{"formula": "Si(100)-(2×1):Cl with one Cl per dimer Si atom", "case": "one impact of a neutral 35 eV Ar atom, incident along the normal, aimed at a point 0.1 Å from the highest Si atom, on a line that passes 0.75 Å from Cl 1.9 Å above the top and 0.10 Å from Si at the top, slab at 0 K, depths below the host's highest atom, negative above it", "xc": "r²SCAN molecular dynamics", "remark": "one trajectory, not a mean", "ΔPE at 31.4 fs [eV]": 4.20, "ΔPE at 41.3 fs [eV]": 6.00, "ΔPE at 83.2 fs [eV]": 15.29, "ΔPE at 155.2 fs [eV]": 22.75, "ΔPE at 215.2 fs [eV]": 20.45, "ΔPE at 269 fs [eV]": 15.25}